formula & system & theory & remark & E$_{TS}$ − E$_{IS}$, with the reactants adsorbed separately as the initial state [eV] \\
\hline
reaction Al(CH3CH(CH2)CH3)3Cl* + ZrCp2Cl* → Zr(CH3CH(CH2)CH3)Cp2Cl* + Al(CH3CH(CH2)CH3)2Cl* on Al-terminated D023-ZrAl3(110) & - & optB88-vdW//rev-vdW-DF2 & the same calculation in rev-vdW-DF2 missed its lab check; a much lower path may exist; only an estimate, as no saddle converged & 1.67 \\
conversion of Rh(acac)* and O* into Rh* and CH$_3$C(O)$_2$CHC(CH$_3$)O* on an Rh(100) slab & acac: acetylacetonate & RPBE//rev-vdW-DF2 & - & 1.43 \\
reaction Mo(CH2CHCH2)Cp(CO)2* + O* → MoCp(CO)2* + CH2CH(CH2)O* on Mo(111) & - & RPBE//rev-vdW-DF2 & a lower path, on which other bonds change too, may exist; the barrier may be far too high, as the path may not begin at the reactant's lowest pose; only an estimate, as no saddle converged & 1.12 \\